DFT results

hexagonal FrScTe₂ (P6₃/mmc) | rVV10 | hole mass (harmonic mean over directions): 0.350 m_e
monoclinic Mg₂AlGaAs₂O₂ (Pc) | optPBE-vdW | hole mass (harmonic mean over directions): 1.697 m_e | energy of mixing from MgGaAsO and MgAlAsO in the Pca21 structure: 0.401 meV/atom
orthorhombic Na₃Br₂Cl (Cmcm) | r²SCAN | hole mass (harmonic mean over directions): 1.363 m_e
hexagonal Sr₃AlPO₃ (P6₃/mmc) | mTASK (remark: doubtful) | hole mass (harmonic mean over directions): 1.085 m_e
PtS2Cl2 (C2/m) | vdW-DF-cx (remark: doubtful) | hole mass (harmonic mean over directions): 0.561 m_e
rhombohedral CsBiS₂ (R3m) | GGA-PBEsol | hole mass (harmonic mean over directions): 1.397 m_e | shear modulus (Hill average): 20.80 GPa | Young's modulus (Hill average): 53.23 GPa | elastic constant C11: 65.36 GPa | elastic constant C12: 25.94 GPa
MgSc2SnN4 (I-42m) | TASK | hole mass (harmonic mean over directions): 1.585 m_e
orthorhombic HgZn₄Se₄Te (Imm2) | r²SCAN | hole mass (harmonic mean over directions): 0.230 m_e
monoclinic Li₂SiSe₃ (Cc) | r2SCAN+D3(BJ)-ATM (remark: doubtful) | hole mass (harmonic mean over directions): 0.754 m_e
triclinic Sr₂Al₄Te₅Se₃ (P1) | GGA-PBEsol | hole mass (harmonic mean over directions): 0.597 m_e | shear modulus (Hill average): 16.99 GPa | Young's modulus (Hill average): 42.62 GPa | highest zone-centre vibration of the computed cell: 391.6 cm⁻¹ | energy of mixing from SrAl2Te4 and SrAl2Se4 in the P4/nbm structure: 16.85 meV/atom | Poisson's ratio (Hill average): 0.254
rhombohedral KLu₂NbO₆ (R3) | GGA-PBEsol (remark: doubtful) | hole mass (harmonic mean over directions): 2.418 m_e
tetragonal CsKRb₂Mg₄Sb₄ (I4mm) | r2SCAN+D3(BJ) | hole mass (harmonic mean over directions): 0.539 m_e | highest zone-centre vibration of the computed cell: 272.9 cm⁻¹ | energy of mixing from CsRbMg2Sb2 and KRbMg2Sb2 in the P4mm structure: 1.963 meV/atom
tetragonal Ca₂HfS₄ (I4/mmm) | r²SCAN | hole mass (harmonic mean over directions): 0.715 m_e
Tl2AgBiCl6 (Fm-3m) | r²SCAN | hole mass (harmonic mean over directions): 0.420 m_e
monoclinic Rb₂H₂Te (C2/c) | GGA-PBEsol (remark: doubtful) | hole mass (harmonic mean over directions): 2.734 m_e
Ba2Al2O5 (C2/m) | r²SCAN (remark: doubtful) | hole mass (harmonic mean over directions): 2.866 m_e
orthorhombic CsAg₂Cl₃ (Immm) | GAM | hole mass (harmonic mean over directions): 1.287 m_e | shear modulus (Hill average): 7.32 GPa | Young's modulus (Hill average): 19.81 GPa | Poisson's ratio (Hill average): 0.354 | longitudinal speed of sound in a polycrystal: 2.816 km/s
FrYO2 (P63/mmc) | r2SCAN+D3(BJ)-ATM | hole mass (harmonic mean over directions): 0.911 m_e
PdPtSn2S8 (P-1) | r2SCAN+D3(BJ) | hole mass (harmonic mean over directions): 0.663 m_e | highest zone-centre vibration of the computed cell: 343.9 cm⁻¹ | energy of mixing from PdSnS4 and PtSnS4 in the C2/m structure: 0.056 meV/atom
LiLa2CuO2Te2 (P-4m2) | rMS-RPBEl | hole mass (harmonic mean over directions): 0.490 m_e
rock-salt BaTe (Fm-3m) | GGA-PBEsol | hole mass (harmonic mean over directions): 0.349 m_e
cubic Sn₆SiO₈ (F4̄3m) | r²SCAN (remark: doubtful) | hole mass (harmonic mean over directions): 1.483 m_e
rhombohedral Li₂NbSbO₆ (R3̄) | optPBE-vdW | hole mass (harmonic mean over directions): 2.192 m_e
rhombohedral MgBeZn₂Te₄ (R3m) | r²SCAN | hole mass (harmonic mean over directions): 0.324 m_e